Computed values

formula, space group, system, functional, remark, result, experimental value
triclinic TiHfCl8, P-1, -, rev-vdW-DF2, -, calculated band gap 2.4 eV, -
cadmium oxide, -, "(110)-cut slab, with a thickness of about 14 Å", DFT-PBE, -, electron affinity 5.3 eV, -
orthorhombic Ni3Ta, Pmmn, "Ti substitutional on Ta, substituted fraction x = 1/8", PET-OMat-S (machine-learned potential), -, substitution energy -0.3 eV, -
chalcopyrite cadmium silicon arsenide(110) surface, I-42d, film 6.3 angstroms in thickness, DFT-PBE, -, electron affinity 4.6 eV, "CdSiAs2 (chalcopyrite, I-42d): electron affinity = 3.85 eV"
hexagonal LuMg, P-6m2, -, DFT-PBEsol, -, calculated band gap 0.0 eV, -
orthorhombic VHf2NbO8, C222, -, DFT-PBEsol, -, largest spin moment on one atom 1.737 μB, -
Nowotny–Juza lithium zinc phosphide(110) surface, -, film 6.1 angstroms in thickness, PBE+D3(BJ), doubtful: it includes the strain energy of another functional's geometry, surface energy 1.0 J/m², -
cubic titanium, Fm-3m, "neutral monovacancy, vs. pure elements, 27 atoms/cell", DFT-PBEsol, -, formation energy 2.0 eV, Ti (P63/mmc): vacancy formation energy = 1.27 eV
monoclinic NbTiO4, Cm, -, DFT (LDA), -, volume 12 Å³ per atom, -
FeCo3, -, "(001) film, about 8 Å thick ({111} on the underlying cubic axes), with Mn for the outermost Fe", rSCAN, -, net magnetic moment 2.2 μB per atom, -
trigonal ScGe2SbTe5, P3m1, "neutral vacancy on the Te sublattice (next to 6 Ge), vs. pure elements, 36 atoms/cell", rVV10, -, formation energy 2.4 eV, -
gallium selenide, -, "neutral vacancy on the Se sublattice in a sheet, periodic cell with 36 atoms", DFT-PBE, -, ionization potential 5.5 eV, -